| Compound | Symmetry | Theory | Volume per atom [Å3/atom] |
|---|---|---|---|
| ScFe3B2 | P6/mmm | DFT-r2SCAN | 11 |